Computed values

- wz-AlN:Li,Si with 12.5% Li and 25% Si as percentages of all cation sites, zero stress, one Al30Si12Li6N48 special quasirandom structure (SQS): r2SCAN (remark: the same calculation in r2SCAN+rVV10 missed its lab check) in-plane optical dielectric constant (perpendicular to c) 4.24, ε_∞ parallel to c 4.42